m-HfO$_{2}$, Lu-Lu pair (Lu$_{\mathrm{Hf}}$–Lu$_{\mathrm{Hf}}$), charge -1, spin 1/2, about C1 symmetry, nucleus: Lu with 7 O at 2.16 to 2.29 Å, part of the defect, 2.23 Å from the atom with the most spin | DD-PBE0 on HSE06 geometries (remark: this charge is never the stable one; the isotropic part lacks core polarization) | isotropic ¹⁷⁵Lu hyperfine coupling a -33.8 MHz | axial ¹⁷⁵Lu hyperfine coupling b (A∥ = a + 2b) -1.02 MHz